{"compound": "Ge2Sn3", "space_group": "#12", "system": "Bi dopant on a Ge site (BiGe) (site 1 of 2), on 1 of 12 sublattice sites", "method": "RPBE", "mean density of states in a window of roughly ±0.4 eV centred on EF [states/eV per atom]": 0.203}
{"compound": "IrO2 (iridium oxide)", "space_group": "#136", "system": "F dopant on an O site (FO), on 1 of 16 sublattice sites", "method": "rSCAN", "mean density of states in a window of roughly ±0.4 eV centred on EF [states/eV per atom]": 0.464}
{"compound": "Fe5Ni3 intermetallic", "space_group": "#21", "system": "Zn dopant on a Fe site (ZnFe) (site 3 of 4), biaxial ε∥ = +2% in (001) ({110} in cubic indices), 5% Zn", "method": "DFT-PBEsol", "mean density of states in a window of roughly ±0.4 eV centred on EF [states/eV per atom]": 1.034, "DOS spin polarization near EF [%]": -41.94, "total spin moment per cell [Bohr magnetons]": 55.85, "max. atomic spin moment ms [Bohr magnetons]": 2.595}
{"compound": "orthorhombic PtSi", "space_group": "Pnma", "system": "(010) surface, 3.6 Å film", "method": "AM05", "remark": "doubtful: the result may have an error that comes from the set-up or the analysis", "mean density of states in a window of roughly ±0.4 eV centred on EF [states/eV per atom]": 0.675}
{"compound": "SnGe", "space_group": "P4/nmm", "system": "As substituting for Ge, 1 in 16", "method": "DFT-PBEsol", "mean density of states in a window of roughly ±0.4 eV centred on EF [states/eV per atom]": 0.538}
{"compound": "Ti2Pt3Se10", "space_group": "P-3m1", "method": "rev-vdW-DF2", "mean density of states in a window of roughly ±0.4 eV centred on EF [states/eV per atom]": 0.294}
{"compound": "AlVC2 (aluminum vanadium carbide)", "space_group": "#156", "system": "neutral Al antisite on the vanadium site (Al_V) (5-fold site), cell size N_atoms = 32", "method": "DFT-PBEsol", "mean density of states in a window of roughly ±0.4 eV centred on EF [states/eV per atom]": 0.174}
{"compound": "La3Sc intermetallic", "space_group": "#44", "system": "Hf dopant on a Sc site (HfSc), Hf doping level: 20%", "method": "DFT-PBEsol", "mean density of states in a window of roughly ±0.4 eV centred on EF [states/eV per atom]": 1.611}